Simulation summary

* clean copper (111) surface, reaction Hf(MeCp)2Me(OMe) → Hf(MeCp)2(OMe)* + Me* (Hf(MeCp)2Me(OMe) = methoxo(methyl)bis(methylcyclopentadienyl)hafnium), in-plane cell area 1.48 nm², pressure of the gas 10 Pa: transition-state theory on r2SCAN+rVV10 (remark: this method missed its lab check on sticking probabilities; from a constrained structure, not a true saddle; the product can fall back, so it assumes a further step that takes 1 s; with estimated vibrations) log₁₀ of the net reaction rate per surface site (s⁻¹) at 150 °C, side reactions ignored -1.3, log₁₀ of the net reaction rate per surface site (s⁻¹) at 250 °C, side reactions ignored -3.9, log₁₀ of the net reaction rate per surface site (s⁻¹) at 350 °C, side reactions ignored -5.7, log₁₀ of the net reaction rate per surface site (s⁻¹) at 450 °C, side reactions ignored -7.0
* hydroxylated m-ZrO2(-111) slab carrying 4.5 bridging OH per nm², reaction [C4H8O]H* + Hf(NMe2)4 → [C4H8O]Hf(NMe2)3* + HNMe2 (Hf(NMe2)4 = tetrakis(dimethylamido)hafnium) at a full inhibitor layer of butanal (bound by butanal + H* → C4H9O*; 3.0 per nm²), in-plane cell area 1.33 nm², pressure of the gas 10 Pa: transition-state theory on ωB97M-V//r2SCAN+rVV10 (remark: not checked against measurements; from a constrained structure, not a true saddle; the top may be a constrained point on the way into the layer; with estimated vibrations) log₁₀ of the net reaction rate per surface site (s⁻¹) at 150 °C, side reactions ignored -5.5, log₁₀ of the net reaction rate per surface site (s⁻¹) at 250 °C, side reactions ignored -5.9, log₁₀ of the net reaction rate per surface site (s⁻¹) at 350 °C, side reactions ignored -6.1
* amorphous MoO3 with 4.1 OH per nm² (a model of molybdenum's native oxide), reaction MoCl5 → MoCl4* + Cl* at a full inhibitor layer of ethanol (bound by EtOH + OH* → C2H5O* + H2O; 3.4 per nm²), less one molecule per cell,, 1.46 nm² cell, gas at 10 Pa: transition-state theory on optB88-vdW//r2SCAN+rVV10 (remark: not checked against measurements; from a constrained structure, not a true saddle; one patch of a glass that a learned potential made; the product can fall back, so it assumes a further step that takes 1 s; the top may be a constrained point on the way into the layer; with estimated vibrations) log₁₀ of the net reaction rate per surface site (s⁻¹) at 250 °C, side reactions ignored 0.7, log₁₀ of the net reaction rate per surface site (s⁻¹) at 400 °C, side reactions ignored -2.4, log₁₀ of the net reaction rate per surface site (s⁻¹) at 550 °C, side reactions ignored -4.6
* amorphous SiO2 with 4.1×10¹⁴ OH/cm², reaction Mo(CO)6 → Mo(CO)5* + CO at a full inhibitor layer of acetic acid (bound by AcOH + OH* → C2H3O2* + H2O; 3.4 per nm²), less one molecule per cell,, in-plane cell area 1.45 nm², pressure of the gas 10 Pa: transition-state theory on HSE06-D3(BJ)//r2SCAN+rVV10 (remark: not checked against measurements; one patch of a glass that a learned potential made; the slab has a lower form; with estimated vibrations) log₁₀ of the net reaction rate per surface site (s⁻¹) at 150 °C, side reactions ignored -8.7, log₁₀ of the net reaction rate per surface site (s⁻¹) at 250 °C, side reactions ignored -6.9, log₁₀ of the net reaction rate per surface site (s⁻¹) at 350 °C, side reactions ignored -5.7
* bare Mo(110), reaction Mo(NtBu)2(NMe2)2 → Mo(NtBu)(NMe2)2* + NtBu* (Mo(NtBu)2(NMe2)2 = bis(tert-butylimido)bis(dimethylamido)molybdenum) at a full inhibitor layer of pyridine (bound by pyridine → C5H4N* + ½ H2; 4.6 per nm²), less one molecule per cell,, 1.54 nm² cell, gas at 10 Pa: transition-state theory on rev-vdW-DF2//r2SCAN+rVV10 (remark: not checked against measurements; from a constrained structure, not a true saddle; its electronic state is in doubt; the final products' energy is unknown; the inhibitors move aside, over an unknown barrier; with estimated vibrations) log₁₀ of the net reaction rate per surface site (s⁻¹) at 150 °C, side reactions ignored -57.0, log₁₀ of the net reaction rate per surface site (s⁻¹) at 250 °C, side reactions ignored -47.3, log₁₀ of the net reaction rate per surface site (s⁻¹) at 350 °C, side reactions ignored -40.7
* model native oxide of Cu: Cu2O(100), bridging OH coverage 5.6 per nm², reaction Ru(EtCp)2 → C14H17Ru* + H* (by C-H scission; Ru(EtCp)2 = bis(ethylcyclopentadienyl)ruthenium) at a full inhibitor layer of acetic acid (bound by AcOH + OH* → C2H3O2* + H2O; 5.6 per nm²), in-plane cell area 1.43 nm², pressure of the gas 10 Pa: transition-state theory on optB88-vdW//r2SCAN+rVV10 (remark: not checked against measurements; a higher saddle may lie on the way; other bonds change too; the product can fall back, so it assumes a further step that takes 1 s; with estimated vibrations) log₁₀ of the net reaction rate per surface site (s⁻¹) at 150 °C, side reactions ignored -32.5, log₁₀ of the net reaction rate per surface site (s⁻¹) at 250 °C, side reactions ignored -28.9, log₁₀ of the net reaction rate per surface site (s⁻¹) at 350 °C, side reactions ignored -26.5
* amorphous Si3N4 with surface densities of 4.3 NH2 and 4.3 NH per nm², reaction N-H* + RuCp2 → N-Ru(C5H5)* + CpH (RuCp2 = bis(cyclopentadienyl)ruthenium) at a full inhibitor layer of acetylacetone (enol) (bound by Hacac + NH2* → C5H7O2* + NH3; 3.4 per nm²), less one molecule per cell,, in-plane cell area 1.16 nm², pressure of the gas 10 Pa: transition-state theory on rev-vdW-DF2//r2SCAN+rVV10 (remark: not checked against measurements; its edge-sharing tetrahedra may be unusually reactive; one patch of a glass that a learned potential made; the slab has a lower form; with estimated vibrations) log₁₀ of the net reaction rate per surface site (s⁻¹) at 150 °C, side reactions ignored -35.2, log₁₀ of the net reaction rate per surface site (s⁻¹) at 250 °C, side reactions ignored -28.6, log₁₀ of the net reaction rate per surface site (s⁻¹) at 350 °C, side reactions ignored -24.1
* bare TiN(100), reaction HfCl4 → HfCl4* (between the inhibitors) at a full inhibitor layer of butanal (bound by butanal → C4H7O* + ½ H2; 5.6 per nm²), less one molecule per cell,, 1.78 nm² cell, gas at 10 Pa: transition-state theory on r2SCAN+rVV10 (remark: not checked against measurements; from a constrained structure, not a true saddle; the top may be a constrained point on the way into the layer; with estimated vibrations) log₁₀ of the net reaction rate per surface site (s⁻¹) at 150 °C, side reactions ignored 1.7, log₁₀ of the net reaction rate per surface site (s⁻¹) at 250 °C, side reactions ignored 1.2, log₁₀ of the net reaction rate per surface site (s⁻¹) at 350 °C, side reactions ignored 0.9
* bare Ru(0001), reaction HfCl4 → HfCl3* + Cl* at a full inhibitor layer of 1-hexyne (bound by BuCCH → C6H9* + ½ H2; 6.3 per nm²), 1.57 nm² cell, gas at 10 Pa: transition-state theory on optB88-vdW//r2SCAN+rVV10 (remark: not checked against measurements; from a constrained structure, not a true saddle; the final products' energy is unknown; the inhibitors move aside, over an unknown barrier; with estimated vibrations) log₁₀ of the net reaction rate per surface site (s⁻¹) at 150 °C, side reactions ignored -73.5, log₁₀ of the net reaction rate per surface site (s⁻¹) at 250 °C, side reactions ignored -59.6, log₁₀ of the net reaction rate per surface site (s⁻¹) at 350 °C, side reactions ignored -50.1
* amorphous HfO2 with 6.7×10¹⁴ OH/cm², reaction O-H* + HfCl4 → O-HfCl3* + HCl, in-plane cell area 1.19 nm², pressure of the gas 10 Pa: transition-state theory on optB88-vdW//r2SCAN+rVV10 (remark: r2SCAN+rVV10 missed its lab check on sticking probabilities; one patch of a glass that a learned potential made) log₁₀ of the net reaction rate per surface site (s⁻¹) at 150 °C, side reactions ignored 0.7, log₁₀ of the net reaction rate per surface site (s⁻¹) at 250 °C, side reactions ignored 2.9, log₁₀ of the net reaction rate per surface site (s⁻¹) at 350 °C, side reactions ignored 3.9, log₁₀ of the net reaction rate per surface site (s⁻¹) at 450 °C, side reactions ignored 4.0
* amorphous Ta2O5 with 4.7×10¹⁴ OH/cm², reaction C5H7O2* + H* → Hacac at a full inhibitor layer of acetylacetone (enol) (bound by Hacac + OH* → C5H7O2* + H2O; 3.1 per nm²), simulation cell cross-section 1.27 nm²: transition-state theory on optB88-vdW//r2SCAN+rVV10 (remark: r2SCAN+rVV10 missed its lab check on layers' densities and losses; a higher saddle may lie on the way; one patch of a glass that a learned potential made; other bonds change too; the loss may only thin the layer; the slab has a lower form) log₁₀ of the net reaction rate per surface site (s⁻¹) at 150 °C, side reactions ignored -0.5, log₁₀ of the net reaction rate per surface site (s⁻¹) at 250 °C, side reactions ignored 2.2, log₁₀ of the net reaction rate per surface site (s⁻¹) at 350 °C, side reactions ignored 4.1, log₁₀ of the net reaction rate per surface site (s⁻¹) at 450 °C, side reactions ignored 5.4
* clean tungsten (110) surface, reaction C5HF6O2* + H2 → Hhfac + H* at a full inhibitor layer of hexafluoroacetylacetone (enol) (bound by Hhfac → C5HO2F6* + ½ H2; 2.0 per nm²), in-plane cell area 1.48 nm², pressure of the gas 10 Pa: transition-state theory on optB88-vdW//r2SCAN+rVV10 (remark: r2SCAN+rVV10 missed its lab check on layers' densities and losses; the adsorbed molecule has a nearly broken bond) log₁₀ of the net reaction rate per surface site (s⁻¹) at 150 °C, side reactions ignored -35.4, log₁₀ of the net reaction rate per surface site (s⁻¹) at 250 °C, side reactions ignored -24.8, log₁₀ of the net reaction rate per surface site (s⁻¹) at 350 °C, side reactions ignored -18.4, log₁₀ of the net reaction rate per surface site (s⁻¹) at 450 °C, side reactions ignored -14.5